According to DFT (r2SCAN), YbCrSb3 [Pbcm] has a maximum sphere-projected spin moment of 3.20 μB and a stabilization energy of the best altermagnetic state over the best competing magnetic state of -0.5 meV per magnetic atom.

At the r²SCAN+U level, Fe1 K2 O4 [Pnma] shows a maximum sphere-projected spin moment of 1.42 μB and a stabilization energy of the best altermagnetic state over the best competing magnetic state of -0.9 meV per magnetic atom.

According to r²SCAN+U+rVV10, Cl4 Li1 Ti1 [P2/m] has a maximum sphere-projected spin moment of 0.81 μB.

According to DFT (r2SCAN), B1 Fe2 Pd6 [Fm-3m] has a maximum sphere-projected spin moment of 3.59 μB.